DFT results

| compound | system | functional | remark | thermodynamic transition level ε(0/-2) referenced to the valence band maximum of monoclinic HfO2 [eV] |
|---|---|---|---|---|
| Si on Hf's site near the interface of monoclinic HfO2(001) on amorphous SiO2 | 1.3 Å from interface 1 on the m-HfO2 side, 7-fold O-coordinated site | r2SCAN meta-GGA | one site in one model; the same calculation in HSE06 missed its lab check | 4.35 |